First-principles data

Calculations on zirconium on the aluminum site neighboring zinc on the aluminum site in AlN (charge -1, spin 1/2, about Cs symmetry, nucleus: Zn with 4 N at 1.99 to 2.06 Å, part of the defect, 2.87 Å from the atom with the most spin) with PBEsol on HSE06 geometries yield a net spin within the atom's Voronoi cell of 0.022 electrons. With r²SCAN on HSE06 geometries, we obtain for a carbon-site vacancy neighboring boron on the carbon site in 3C-SiC (3C polytype, charge 0, spin 1/2, about Cs symmetry, nucleus: C with 4 Si at 1.86 to 1.89 Å, 3.56 Å from the atom with the most spin, mean of 2 alike) a net spin within the atom's Voronoi cell of 0.031 electrons. With r²SCAN on HSE06 geometries, we obtain for lutetium on the hafnium site in ferroelectric orthorhombic HfO2 (charge +1, spin 1, about C1 symmetry, nucleus: Hf with 7 O at 2.02 to 2.18 Å, 3.13 Å from the atom with the most spin) (remark: a lower, rearranged state exists; the electron may be partly the host's own) a net spin within the atom's Voronoi cell of -0.021 electrons. Calculations on Os on Zr's site in monoclinic ZrO2 (space group P21/c) (charge 0, spin 1, about C1 symmetry, nucleus: Os with 6 O at 1.92 to 2.15 Å, part of the defect and with the most spin) with r²SCAN on HSE06 geometries yield a net spin within the atom's Voronoi cell of 1.464 electrons. With HSE06 hybrid DFT, we obtain for molybdenum on the titanium site in rutile (TiO2) (charge 0, spin 1, about C2h symmetry, nucleus: Ti with 6 O at 1.89 to 2.00 Å, 2.97 Å from the atom with the most spin, mean of 2 alike) a net spin within the atom's Voronoi cell of 0.024 electrons, a site-projected net spin of s character (PAW sphere) of 0.002 electrons and a Nd↑ − Nd↓ in the atom's PAW sphere of 0.023 electrons. Calculations on silicon on the yttrium site in cubic Y2O3 (space group Ia-3, cubic) (charge +2, spin 1/2, on the Y site with 6 O at a mean 2.28 Å, about C1 symmetry, nucleus: Si with 4 O at 1.68 to 1.69 Å, part of the defect, 2.97 Å from the atom with the most spin) with r²SCAN on HSE06 geometries yield a net spin within the atom's Voronoi cell of -0.003 electrons. Calculations on Au on Hf's site in HfZrO4 (space group Pc) (polar orthorhombic phase, Hf and Zr in alternate (001) planes, charge -2, spin 1/2, about C1 symmetry, nucleus: Hf with 7 O at 2.05 to 2.26 Å, 3.68 Å from the atom with the most spin) with DD-PBE0 on HSE06 geometries yield a net spin within the atom's Voronoi cell of 0.003 electrons. Calculations on gallium on the phosphorus site in InP (charge 0, spin 1, about C3v symmetry, nucleus: In with 3 P at 2.54 to 2.57 Å and 1 Ga at 2.69 Å, 2.69 Å from the atom with the most spin, mean of 3 alike) with PBEsol on HSE06 geometries (remark: the ground state is unsure) yield a net spin within the atom's Voronoi cell of 0.154 electrons.